First-principles data

r²SCAN+rVV10 run on initially bare HfN(100), after adsorbing 4.9 F per nm², 0.81 nm² cell (remark: r2SCAN+rVV10's magnetism here may be an artefact) finished: mean Bader charge of added F bonded to 1 Hf = -0.72 e, mean F-Hf bond distance for added F coordinated to 1 Hf = 1.909 Å
r²SCAN+rVV10 run on 5-atom Bi nanocluster on β-Si3N4(10-10) whose surface holds 4.5 NH2 and 4.5 NH per nm², lowest-energy 3D or upright configuration finished: min. d(Bi–Bi), intracluster = 2.99 Å, shortest distance to a surface H atom = 3.02 Å, overall charge state of the cluster from Bader charge analysis = 0.08 e, net spin magnetization of the cluster by Hirshfeld partitioning = 0.9 Bohr magnetons, adhesion energy relative to the free cluster frozen in its supported geometry (positive = bound) = 0.91 eV
r²SCAN-D4//ωB97X-D3(BJ) run on vapor-phase abstraction reaction of (ethylcyclopentadienyl)dicarbonylrhodium with OH to Rh(cyclo[C(CHCH3)CHCHCHCH])(CO)2 + H2O (remark: the same calculation in ωB97M-V missed its lab check on activation energies) finished: 298 K activation enthalpy for the doublet channel measured from the separated-reactant asymptote = -59.6 kJ/mol
r²SCAN-D4/SMD//B3LYP-D4 run on B-O cleavage by aqueous H2PO4⁻ etchant in a B(OH)F-OSi(OH)3 cluster model of BSG (borosilicate glass), 3 additional explicit water molecules, 1 M etchant, associative mechanism (remark: this method missed its lab check) finished: Gibbs free energy of the reactant complex relative to the separated reactants at 25 °C = -6.4 kJ/mol, G(adduct intermediate) − G(separated reactants) at 25 °C = -27.6 kJ/mol, relative Gibbs energy of TS2 (B-O cleavage and H transfer, 25 °C, separated reactants = 0) = 11.0 kJ/mol, G_rel of the product complex (25 °C, reference: infinitely separated reactants) = -17.1 kJ/mol
harmonic transition-state theory on r²SCAN+rVV10//rev-vdW-DF2 run on reaction Ir(MeCp)(cod)* → Ir(MeCp)* + cod* on Ir(211) precovered with 5.5 H per nm², 1.82 nm² cell, cod: 1,5-cyclooctadiene (remark: the same calculation in rev-vdW-DF2 missed its lab check on clean surfaces' barriers; an adsorbate's ring lies on the surface, and has nearly left its metal; the barrier may be far too high, as the path may not begin at the reactant's lowest pose; a lower path may have been missed; may be too fast, as any rise to the separated fragments isn't counted) finished: log₁₀ of the forward rate constant k_f (s⁻¹) at 200 °C = 5.6, log₁₀ of the forward rate constant k_f (s⁻¹) at 300 °C = 6.8, log₁₀ of the forward rate constant k_f (s⁻¹) at 400 °C = 7.7
transition-state theory on RPBE//r²SCAN+rVV10 run on bare α-Al2O3(0001), ligand transfer O* + Hacnac → O-H* + acnac* (acnac = 4-iminopent-2-en-2-olate), which hands acnac to a top Al atom (originally bonded to 3 O), 1.37 nm² cell (remark: not checked against measurements) finished: common logarithm of the elementary-step rate constant in s⁻¹ at 150 °C, referenced to the adsorbed state = 6.9, common logarithm of the elementary-step rate constant in s⁻¹ at 250 °C, referenced to the adsorbed state = 8.0, common logarithm of the elementary-step rate constant in s⁻¹ at 350 °C, referenced to the adsorbed state = 8.8
r2SCAN meta-GGA run on monoclinic HfO2 (P2_1/c), N_{O}-v_{O} pair, O sites with 4 Hf ligands, mean bond length 2.20 Å, and 3 Hf ligands, mean bond length 2.08 Å, net spin moment 1 μB when the charge is 0 and 0 μB when it is -1, metastable geometry at charge -1 (remark: the host also self-traps holes; such energies were too low in their lab check) finished: vertical luminescence energy for valence-band hole capture, initial defect charge -1 = 2.80 eV
LAK on r²SCAN geometries run on amorphous In-Ga-Zn oxide (In:Ga:Zn = 1:1:2), O atom (bonded to 1 In, 1 Ga and 1 Zn; 3.98 Å from the defect) at an O vacancy holding one H (charge -1; as H on metal; the missing O was bonded to 1 In, 1 Ga and 2 Zn; nearest metals In at 1.7 Å, Zn at 2.1 Å, Zn at 2.2 Å, Ga at 2.6 Å and Ga at 3.5 Å) (remark: such values missed their lab check; a learned potential made the glass; metals trap two of the electrons, and in HSE06 such forms are almost never as stable as charge +1) finished: ¹⁷O quadrupolar coupling constant C_Q = 5.33 MHz
PBEsol ΔSCF on r²SCAN+rVV10 geometries run on bixbyite-phase Y2O3(111) after hydroxylation, with 3.1 OH/nm² in bridging positions, C atom (in C2H3O2; bonded to 3 H and C) of reacted acetic acid (split into C2H3O2 (on Y) and H (on O)), θ = 0.52 nm⁻² (remark: not checked against measurements; other products may be lower) finished: ΔBE(C 1s) vs. C bonded to 3 H and C in AcOH(g) = -1.66 eV
rev-vdW-DF2 run on H2 adsorbed on Rh(100) (remark: some starts fell apart, so it may be short-lived) finished: H-H bond length of the adsorbed species = 0.76 Å
HSE06 hybrid DFT run on α-quartz SiO2 (P3_221), F_{i}, net magnetization 0 μB (q = +1), 1 μB (q = 0), metastable geometry for q = 0 (remark: the same atoms are lower as another defect; a lower electronic state was found; such barriers missed their lab check, and real ones can be far lower) finished: electron capture barrier from Marcus theory (initial charge state +1) = 0.72 eV, classical activation energy for hole capture at charge 0, from the CC diagram = 0.34 eV, Marcus barrier for hole capture in charge state 0 = 0.41 eV
r²SCAN on r²SCAN+rVV10 geometries run on adsorbate-free Al (111) facet, surface Al atom (bonded to 7 Al, and to 2 O of the adsorbate; 0.2 Å above the adsorbate-free surface's top heavy atom) beside reacted RuO4 (split into O3Ru (on Al) and O (on Al)), θ = 0.91 nm⁻² (remark: other products may be lower) finished: ground-state Bader charge of Al = 1.37 e, Q_Bader of Al (final state, incl. core-hole charge) = 0.41 e
binary-encounter-Bethe (BEB) theory on G0W0 levels//ωB97X-D3(BJ) run on gaseous MeCN, name: acetonitrile (remark: not checked against measurements) finished: total electron-impact ionization cross section Q_ion(15 eV) = 0.414 Å², total electron-impact ionization cross section Q_ion(20 eV) = 1.66 Å², total electron-impact ionization cross section Q_ion(30 eV) = 3.74 Å², total electron-impact ionization cross section Q_ion(50 eV) = 5.63 Å², total electron-impact ionization cross section Q_ion(70 eV) = 6.13 Å², total electron-impact ionization cross section Q_ion(100 eV) = 6.09 Å²
HSE06 hybrid DFT run on O vacancy with added H near the interface of SiO2 on the polar faces of GaN, a-SiO2/GaN(0001) Ga-face, interface 1, 5.8 Å into the a-SiO2 (remark: one site in one model) finished: net spin magnetic moment in charge state 0 = 1 Bohr magnetons, d(H–Si), shortest bond of the H atom, q = 0 = 1.464 Å, net atomic charge on the H atom from IAO population analysis, charge state 0 = -0.18 e, highest Hirshfeld atomic spin density, on Si, q = 0 = 0.67 Bohr magnetons
PBEsol ΔSCF on r²SCAN geometries run on ordered Hf0.5Zr0.5O2 (Pc), Al_{Hf}-Y_{Zr} pair, polar orthorhombic phase, Hf and Zr in alternate (001) planes, charge -2, atom: Y with 8 O at 2.13 to 3.04 Å, part of the defect (remark: such values missed their lab check, which had only other elements) finished: Y 3d core-level binding energy shift relative to substitutional Y on the Hf site in charge state -1 = -0.04 eV
r²SCAN ΔSCF on r²SCAN+rVV10 geometries run on clean GaN(10-10), surface Ga atom (bonded to 3 N, and to Cl of the adsorbate; level with the adsorbate-free surface's top heavy atom) beside reacted HCl (split into Cl (on Ga) and H (on N)), θ = 1.01 nm⁻² (remark: its lab check passed, but had no case like this; its calibration, in a metal, may not carry over; other products may be lower) finished: Ga 2p3/2 binding energy (referenced to the vacuum level of the adsorbate-free surface, calibrated to one measured line) = 1122.14 eV
r2SCAN meta-GGA run on amorphous Ga-Zn oxide (Ga:Zn = 1:2), O atom (bonded to 1 Ga and 3 Zn; 2.55 Å from the defect) at an O vacancy holding one H (charge +1; as H on metal; the missing O was bonded to 2 Ga and 1 Zn; nearest metals Zn at 1.9 Å, Ga at 2.0 Å, Ga at 2.4 Å, Zn at 3.2 Å and Ga at 3.3 Å) (remark: not checked against measurements; a learned potential made the glass; without the cell's charged background, about 0.2 eV higher per unit of positive charge; with the core hole its sign may differ) finished: O 1s binding energy shift without final-state effects, relative to the O average in the defect-free film = -0.16 eV, initial-state ΔBE(O 1s) vs. the same atom without the defect = -0.07 eV
PBEsol ΔSCF on HSE06 geometries run on all-amorphous HfO2-on-In2O3 stack, In atom (bonded to 5 O at 2.08 to 2.19 Å; 2.7 Å from the defect's centre; 3.5 Å into the amorphous In2O3 from the interface) at interstitial H (charge +1; 2.1 Å into the amorphous In2O3 from the interface) in a stack (remark: atoms' shifts narrowly missed their lab check; one small model of the interface) finished: In 3d chemical shift relative to the same atom in the absence of the defect = 0.35 eV, initial-state component of the In 3d CLS vs. the same atom in the defect-free cell = 0.38 eV, ΔE_B^final(In 3d), screening term only, vs. the same atom without the defect = -0.03 eV
PW6B95-D3(BJ)//ωB97X-D3(BJ) run on reactant complex of the gas-phase ligand exchange YCp3 + AlCl3 → YCp2Cl + AlCpCl2, S = 0 (remark: not checked against measurements) finished: relative enthalpy ΔH at 298 K (isolated reactants taken as zero) = -90.9 kJ/mol
r²SCAN ΔSCF on r²SCAN+rVV10 geometries run on La2O3(0001) (hexagonal phase, clean surface), Mo atom (bonded to 6 F, and to O of the surface) of intact adsorbed MoF6, θ = 0.83 nm⁻² (remark: not checked against measurements; partly dissociated, with a bond stretched by over 18%; at best metastable, as a reacted form is lower; a bond of the surface opens; a little less sure, as it converged slowly; less sure for a transition metal in a compound) finished: Mo 3d5/2 BE shift from Mo with 6 bonded F neighbors in MoF6 vapor = -5.35 eV, final-state component ΔE_final of the Mo 3d5/2 shift from Mo bonded to 6 F in MoF6 gas = -2.59 eV
r2SCAN meta-GGA run on amorphous In-Zn mixed oxide with a molar In-to-Zn ratio of 1:3, Zn atom (bonded to 4 O; 2.35 Å from the defect) at interstitial H (charge +1; as a hydroxyl; nearest metals Zn at 2.4 Å, Zn at 2.4 Å, Zn at 2.6 Å, Zn at 2.6 Å and In at 2.6 Å) (remark: such values missed their lab check; a learned potential made the glass) finished: ⁶⁷Zn quadrupole coupling constant (C_Q) = -18.4 MHz, η_Q = 0.40
r²SCAN+rVV10 run on one Se atom on free-standing monolayer 1H-MoS2 with two S vacancies, one in each face and as close as they can be (remark: barely checked against measurements) finished: energy released on binding the free atom at its most stable site = 5.13 eV, deepest-site energy with respect to the adsorbed atom on the undefected layer = -3.62 eV
LC-ωPBE-D3(BJ)/SMD//B3LYP-D4 run on the aqueous cleavage of the Ge-N bond of GeF3-NH2 (a cluster model of the oxidised surface of a nitride of Ge) by HCl, 3 further explicit waters, etchant at 1 mol/L, its parts already together, an alternative to the lowest path found, associative path (remark: this method missed its lab check) finished: ΔG‡(25 °C, largest rise from reactants or any earlier minimum) = 87.7 kJ/mol
PBEsol on r²SCAN geometries run on Ni2Si (Pnma), Rh migration by the vacancy mechanism, on Ni's site, paired with a vacancy of Ni, axes b < a < c, rich limits set by the pure elements or spontaneous vacancies, ignoring other compounds (remark: the same calculation in r2SCAN missed its lab check; diffusion in real samples may be far faster) finished: diffusion activation energy at the equilibrium vacancy concentration under Ni-rich conditions = 2.44 eV, diffusion activation energy at the equilibrium vacancy concentration under Si-rich conditions = 1.51 eV